DFT results

According to RPBE//rev-vdW-DF2, CO loss from Ru(CO)5* to give Ru(CO)4* and CO* on Ru(0001) with a pre-existing adlayer of 3.8 CO per nm² (slab area 1.59 × 10⁻¹⁴ cm² per cell) (remark: the saddle is mainly another motion than the bond's breaking; the top lies below the separated reactants or products) has a transition-state level on the energy profile, with the gas-phase reactant as zero of -1.59 eV and a change in transition-state energy from the clean surface, with both energies relative to the gas of 0.65 eV.
At the RPBE//rev-vdW-DF2 level, the reaction Rh(MeCp)(chd)* → Rh(cyclo[C(CH2)CHCHCHCH])(chd)* + H* on Rh(100) (chd: 1,3-cyclohexadiene) shows a transition-state level on the energy profile, with the gas-phase reactant as zero of 0.60 eV.